(100) facet of LiF, reaction Li* + F* + Si(CH3)3(OCH3)(g) → Li(OCH3)* + SiF(CH3)3(g) at a top Li atom (originally bonded to 5 F), 1.18 nm² cell by ωB97M-V//r2SCAN+rVV10 (remark: not checked against measurements) => reaction energy of the ligand's uptake 0.49 eV
the reaction CH3CH(C)CH3* → CH3C(C)CH3* + H* on Al-terminated γ-TiAl(110) by optB88-vdW//rev-vdW-DF2 (remark: the same calculation in rev-vdW-DF2 missed its lab check) => activation barrier from the adsorbed reactant 0.84 eV